Computed values

formula  space group  functional  V/N [Å³/atom]
orthorhombic HfNiSi2  Pmn21  DFT (r2SCAN)  13.9
hexagonal Zr6RuIn2  P-62m  hybrid DFT (HSE06)  21.9
tetragonal CaNbNO2  I4/mcm  DFT (r2SCAN)  12.2
Cu3Au2AgPb2  Amm2  DFT (PBEsol)  18.3